SnAg₂BaS₄ (space group I222), antimony-on-tin substitution, 1 in 4 by r2SCAN meta-GGA → length of lattice vector a 6.852 angstrom, unit cell dimension b 7.257 angstrom, c 8.208 angstrom, doped-site bond distance d_avg, averaged over the 4 nearest neighbours 2.499 angstrom, volumetric strain based on volume per atom 0.530 %
GeHfSiO₆ (space group P2) by DFT (PBE) → electron effective mass m* 0.66 m₀
NbMo2 (space group P-3m1), (10-10) surface, 15.5 Å film by DFT (PBEsol) → E_surf 3.20 J/m^2
CuNb (space group P6₃/mmc), tantalum-on-niobium substitution, 1 in 16 by PET-MAD-S 1.6 (machine-learned potential) (remark: doubtful: it relaxed to a cell whose proportions differ from the given one's by over 8%) → ΔE_sub -0.02 eV